crystal	symmetry	theory	density [g/cm³]	energy above competing phases [meV/atom]	cohesive energy [eV/atom]
WGd6O12	R-3	r2SCAN+rVV10	8.27	-29	7.16